crystal & space group & theory & remark & energy of mixing from AgGaTe2 and NaGaTe2 in the I-42d structure [meV/atom] \\
\hline
NaAgGa$_{2}$Te$_{4}$ & #82 & r²SCAN & doubtful: the cell and its end members may not have kept one structure & 23.81 \\